Computed values

Within SCAN, MgCdSe2 (11-20) (space group P3m1) (thickness t = 8.6 Å) (remark: doubtful: it includes the strain energy of another functional's geometry) is found to have a surface energy σ of 0.41 J/m².
A neutral Li interstitial defect in CdI2-type HfS2 (27-atom simulation cell, -1% equibiaxial strain parallel to (0001)) was studied in PBE+D3(BJ), where its maximum change in position of a host atom equals 0.198 angstrom.